When the complex formed by tantalum substituting for hafnium and nitrogen substituting for oxygen in monoclinic HfO2 (charge -1, spin 1/2, on the O site with 4 Hf at a mean 2.20 Å, about C1 symmetry, nucleus: Hf with 6 O at 2.06 to 2.26 Å and 1 N at 2.11 Å, 3.48 Å from the atom with the most spin) is calculated with PBEsol on HSE06 geometries, the local spin population from Voronoi analysis is 0.018 electrons.

We ran HSE06 on the complex formed by vanadium substituting for silicon and chlorine substituting for carbon in 4H-SiC (4H polytype, charge -1, spin 3/2, on the hexagonal site of C and the hexagonal site of Si, about Cs symmetry, nucleus: Cl with 2 Si at 2.19 to 2.20 Å and 1 V at 2.34 Å, part of the defect, 2.34 Å from the atom with the most spin) and found that its local spin population from Voronoi analysis is 0.092 electrons, its s contribution to the site's PAW-sphere spin magnetisation is 0.002 electrons, its integrated p spin density inside the atomic PAW sphere is -0.003 electrons and its d-orbital spin population in the atom's PAW sphere is 0.029 electrons.